DFT results

We ran PBEsol on the (100) 180° DW in polar Pca21-phase ZrO$_{2}$ (with the tetragonal pattern kept and the polar layers in register) (remark: not checked against measurements) and found that its E$_{DW}$ is 188.4 mJ/m², its domain-wall migration barrier for a one-step shift of the whole wall, with O staying in its cation tetrahedron is 74.4 mJ/m² and its polarisation jump ΔP across the wall, oxygen not leaving its cation tetrahedron is 108.8 μC/cm2.